DFT (PBEsol) predicts that CdCuO2 in P3m1 (uniaxial strain ε = +1.6% along [0001]) has a lattice parameter a of 3.317 Å, a lattice constant c of 11.36 Å, a theoretical density of 6.378 g/cm³, a mean nearest-neighbor separation of 2.023 Å, a shortest center-to-vertex distance in the O coordination polyhedron of 1.910 Å and a longest O–X distance (X = first-shell neighbor) of 2.204 Å.